Computed values

antiperovskite La3InO
functional: DFT-r2SCAN
calculated energy gap: 0.00 eV
expt.: band gap 0 eV (perovskite, a metal, no gap)

AgNbMoO6 (P21)
functional: PBE0
calculated energy gap: 4.46 eV